First-principles data

crystal & symmetry & method & result & experiment \\
\hline
RbSc$_{2}$Te$_{2}$Th & #123 & r²SCAN & calculated density 6.22 g/cm^3; cohesive energy of the solid 4.16 eV atom⁻¹; DOS at the Fermi level 0.635 per eV per atom & - \\
Ga$_{10}$PdTi$_{4}$Zn & #123 & r²SCAN & calculated density 7.29 g/cm^3; ΔE vs. competing phases 10 meV/atom; cohesive energy of the solid 3.75 eV atom⁻¹; DOS at the Fermi level 0.29 per eV per atom & - \\
RbAc6P5Te2 & R-3m & r²SCAN & calculated density 6.40 g/cm^3; ΔE vs. competing phases 26 meV/atom; cohesive energy of the solid 4.83 eV atom⁻¹ & - \\
orthorhombic CaNbO$_{3}$ & - & GGA-PBEsol & calculated density 4.98 g/cm^3; ΔE vs. competing phases 54 meV/atom; DOS at the Fermi level 0.33 per eV per atom & - \\
strontium oxyorthosilicate (Sr$_{3}$SiO$_{5}$) & #140 & r²SCAN & calculated density 4.83 g/cm^3; ΔE vs. competing phases 11 meV/atom; cohesive energy of the solid 5.91 eV atom⁻¹ & - \\
SrMn4(PO4)6 & P21 & r2SCAN+U & calculated density 3.37 g/cm^3; ΔE vs. competing phases 46 meV/atom & - \\
CdMg$_{2}$N$_{2}$ & #166 & r2SCAN+rVV10 & calculated density 4.30 g/cm^3; cohesive energy of the solid 3.42 eV atom⁻¹ & - \\
C$_{4}$Cr$_{4}$U & #87 & GGA-PBEsol & calculated density 8.94 g/cm^3; ΔE vs. competing phases 7 meV/atom; DOS at the Fermi level 0.91 per eV per atom & - \\
Co$_{4}$PSi$_{3}$ & #146 & r²SCAN & calculated density 6.93 g/cm^3; ΔE vs. competing phases 121 meV/atom; cohesive energy of the solid 4.91 eV atom⁻¹; DOS at the Fermi level 0.50 per eV per atom & - \\
TlYCl6 & P21/c & r2SCAN+rVV10 & calculated density 3.97 g/cm^3; ΔE vs. competing phases 35 meV/atom; cohesive energy of the solid 3.60 eV atom⁻¹ & - \\
CaNaO$_{4}$V & #63 & r²SCAN & calculated density 3.05 g/cm^3; ΔE vs. competing phases 13 meV/atom; cohesive energy of the solid 5.59 eV atom⁻¹ & - \\
tulameenite (CuFePt$_{2}$) & - & r²SCAN & calculated density 15.47 g/cm^3; ΔE vs. competing phases 22 meV/atom; cohesive energy of the solid 5.27 eV atom⁻¹; DOS at the Fermi level 0.29 per eV per atom & density 15.62 g/cm³ (tulameenite, calculated from X-ray cell) \\